Simulation summary

At the GGA-PBEsol level, Mn_i in wurtzite AlN (P63mc, no. 186) (charge state +1) shows a distance from Mn to N (the 3 nearest N) of 2.10 Å, a stretching force constant between Mn and N (the 3 nearest N) of 7.7 eV/Å², a distance from Mn to Al (the 3 nearest Al) of 2.19 Å, a stretching force constant between Mn and Al (the 3 nearest Al) of 11.0 eV/Å², a distance from Mn to N (the 4th to 6th nearest N) of 2.22 Å and a stretching force constant between Mn and N (the 4th to 6th nearest N) of 3.1 eV/Å².